Computed values

Cd2ZnC10N4O8H14Cl4 (P-1) was studied in PBEsol+U (remark: doubtful), where its mean electron mass equals 6.36 electron masses.
Within GGA-PBEsol, InGa5P2As4 (Pm) (+2.4% biaxial (001) strain at constant perpendicular cell length) (remark: doubtful: the gap is so narrow that the bands may be inverted) is found to have a mean electron mass of 0.02 electron masses.
CaB2Se4 (I4/m) (in the unit cell of CaB2S4) was studied in r²SCAN, where its mean electron mass equals 0.67 electron masses.
Within MVS, Sr4SeTe3 (Cmmm) (remark: doubtful) is found to have a mean electron mass of 0.36 electron masses.
Within rSCAN, HgGa2Te2Se2 (P1) is found to have a mean electron mass of 0.13 electron masses.
Within LDA, BaMgF4 (barium magnesium fluoride) (Cmcm) (+3% [010] uniaxial strain, lateral dimensions fixed) is found to have a mean electron mass of 0.50 electron masses.
AsCl5 (P21/c) was studied in rVV10, where its mean electron mass equals 0.79 electron masses.
Cu2GaAlO4 (P-3m1) (+1.6% biaxial (0001) strain at constant perpendicular cell length) was studied in optB88-vdW, where its mean electron mass equals 0.52 electron masses.
Mg4SnSe5 (R-3m) was studied in GGA-PBEsol, where its mean electron mass equals 0.27 electron masses.
Zn4S2SeTe (P3m1) (-2% strain applied along the [0001] axis) was studied in GLLB-SC, where its mean electron mass equals 0.17 electron masses.
MnGe3SSe3 (Cm) was studied in BLYP (remark: not the ground state; doubtful: the gap is so narrow that the bands may be inverted), where its mean electron mass equals 0.61 electron masses.
N-niobium pentoxide (biaxial ε∥ = -2%, (001) plane) was studied in r²SCAN, where its mean electron mass equals 0.77 electron masses. When unstrained Nb2O5 (phase not stated) is measured, the electron mass is 3 m_e (density-of-states).